[r2SCAN+rVV10] Ta(NMe2)5 adsorbed on bare Si(100), with buckled dimers (p(2×2)), coverage 0.85 per nm², intact (remark: partly dissociated, with a bond stretched by over 18%; at best metastable, as a reacted form is lower in r2SCAN+rVV10): adsorption-induced deformation energy of the surface = 0.92 eV, adsorbate deformation energy = 2.41 eV, interaction term of the adsorption energy, with adsorbate and surface in their deformed geometries = -5.50 eV, change in nonlocal dispersion energy on adsorption = -0.96 eV
[r2SCAN+rVV10] EtOH adsorbed on hydroxylated rutile SnO2(110), with 4.7 terminal OH and 4.7 bridging OH per nm², coverage 0.78 per nm², intact: adsorption-induced deformation energy of the surface = 0.14 eV, adsorbate deformation energy = 0.02 eV, interaction term of the adsorption energy, with adsorbate and surface in their deformed geometries = -0.91 eV, change in nonlocal dispersion energy on adsorption = -0.22 eV
[r2SCAN+rVV10] bare m-HfO₂(1̄11) with adsorbed O₂, coverage 0.76 per nm², intact: adsorption-induced deformation energy of the surface = 0.01 eV, adsorbate deformation energy = 0.00 eV, interaction term of the adsorption energy, with adsorbate and surface in their deformed geometries = -0.31 eV, change in nonlocal dispersion energy on adsorption = -0.13 eV, change in zero-point energy upon adsorption = 0.03 eV, highest harmonic wavenumber of the adsorbate = 1590 cm^-1
[r2SCAN+rVV10] atomic N adsorbed on bare C54-TiSi2(001), coverage 0.64 per nm² (remark: the thin slab distorts; the surface is metastable, as it has a lower form): adsorption-induced deformation energy of the surface = 0.16 eV, interaction term of the adsorption energy, with adsorbate and surface in their deformed geometries = -6.84 eV, change in nonlocal dispersion energy on adsorption = -0.09 eV, change in zero-point energy upon adsorption = 0.09 eV, highest harmonic wavenumber of the adsorbate = 817 cm^-1